Computed values

crystal  system  method  remark  result
am-Ga2O3  Ga atom (neighbours O at 1.86, 1.86, 1.89 and 1.90 Å; nearest metal Ga at 2.90 Å; 2.35 Å from the defect) at interstitial H (charge 0; as a hydroxyl; nearest metals Ga at 2.4 Å, Ga at 2.6 Å, Ga at 2.6 Å, Ga at 3.2 Å and Ga at 3.2 Å)  LAK on r²SCAN geometries  a learned potential made the glass; this form is never the stable one in HSE06  net s spin on the atom (in its PAW sphere) 0.002 electrons; net p spin on the atom (in its PAW sphere) -0.003 electrons; net d spin on the atom (in its PAW sphere) 0.001 electrons
reduced-density amorphous InGaZnO4 (ρ = 5.53 g cm⁻³)  O atom (bonded to 2 Ga and 1 Zn; 3.10 Å from the defect) at an O vacancy holding one H (charge +1; as H on metal; the missing O was bonded to 3 In and 1 Ga; nearest metals Ga at 1.9 Å, In at 2.5 Å, In at 2.5 Å, In at 2.6 Å and Ga at 3.3 Å)  r2SCAN meta-GGA  such values missed their lab check; a learned potential made the glass  quadrupole coupling C_Q of ¹⁷O 5.73 MHz; field-gradient asymmetry η 0.60
bare Ru(0001)  reaction [C4H7O]* + Hf(MeCp)2Me(OMe) → Me* + [C4H7O]Hf(MeCp)2(OMe)* (Hf(MeCp)2Me(OMe) = methoxo(methyl)bis(methylcyclopentadienyl)hafnium) at a full inhibitor layer of butanal (bound by butanal → C4H7O* + ½ H2; 3.8 per nm²), less one molecule per cell,, 1.57 nm² cell  rev-vdW-DF2//r²SCAN+rVV10  not checked against measurements; an unconfirmed saddle  transition-state energy (relative to the separated reactants) -0.07 eV; activation barrier (from the adsorbed state) 0.85 eV
electron-induced fragmentation of a free SnCl3(NSi2H6) molecule into SnCl3 + NSi2H6⁺ + 2e⁻ with the ion in a rearranged structure  -  B2GP-PLYP-D3(BJ)//ωB97X-D3(BJ)  not checked against measurements  thermochemical threshold energy at 0 K 9.14 eV
removal of one neutral bromine atom from gaseous WBr5⁻ to leave WBr4⁻  -  ωB97M-V//ωB97X-D3(BJ)  not checked against measurements  dissociation energy at 0 K 3.06 eV
surface reaction CH3NH2* → CH3NH* + H* on the Si-terminated PtSi(011) surface (axes b < a < c)  -  harmonic transition-state theory on r²SCAN+rVV10//rev-vdW-DF2  the same calculation in rev-vdW-DF2 missed its lab check on barriers  log10 of the forward rate constant in s⁻¹ (200 °C) 4.3; log10 of the forward rate constant in s⁻¹ (300 °C) 5.8; log10 of the forward rate constant in s⁻¹ (400 °C) 6.8; log10 of the backward rate constant in s⁻¹ (300 °C, per site at unit coverages) -1.5; log10 of the reaction probability per collision from the gas (300 °C) 0.0
CH3CH2C(a) → CH3CHC(a) + H(a) on Al3Sc(111)-Al/Sc  -  harmonic transition-state theory on r²SCAN+rVV10//rev-vdW-DF2  the same calculation in rev-vdW-DF2 missed its lab check on barriers  log10 of the forward rate constant in s⁻¹ (200 °C) 9.3; log10 of the forward rate constant in s⁻¹ (300 °C) 10.0; log10 of the forward rate constant in s⁻¹ (400 °C) 10.5; log10 of the backward rate constant in s⁻¹ (300 °C, per site at unit coverages) 5.3
surface reaction SiH4(ads) → SiH3(ads) + H(ads) on Ni/Si-terminated NiSi(111) with 2.6 Si adatoms per nm²  supercell area of 1.16 nm²  r²SCAN+rVV10//rev-vdW-DF2  not checked against measurements  reaction energy (each species adsorbed separately) -0.91 eV
SiF2(ads) on Si-terminated WSi2(112), tetragonal phase  -  rev-vdW-DF2  this method missed its lab check  adsorption energy (negative if bound) -1.85 eV; formation energy (against HF(g), SiH4(g) and H2(g)) -2.95 eV
c-indium oxide  substitutional S impurity at the O site, total magnetic moment 0 μB for q = +2 and 1 μB for q = +1  r2SCAN meta-GGA  one charge is never the lowest (negative U); from an extrapolated curve; such barriers missed their lab check, and real ones can be far lower  classical capture barrier from the configuration-coordinate curves (electron capture at charge +2) 0.33 eV; Marcus capture barrier (electron capture at charge +2) 0.22 eV
pristine MgO(100)  surface Mg atom (bonded to 4 O, and to 2 F of the adsorbate; 0.2 Å above the adsorbate-free surface's top heavy atom) beside reacted CF2 (split into CO (with O from the slab, on Mg) and 2 × F (on Mg)), surface concentration Γ = 0.71 nm⁻²  r²SCAN on r²SCAN+rVV10 geometries  other products may be lower  Bader charge of Mg (ground state) 1.69 e; Bader charge of Mg (with the core hole, counting its charge) 2.30 e
SiCl4 adsorbed on bare TiN(111), ending in Ti  coverage 1.08 per nm², intact  r²SCAN+rVV10  the slab's magnetism is unchecked; the slab's magnetism is probably much exaggerated; at best metastable, as a reacted form is lower in r2SCAN+rVV10  net Bader charge on the adsorbate -0.45 e; work function change on adsorption -0.92 eV; magnitude of the adsorbate's Hirshfeld spin moment 0.34 μB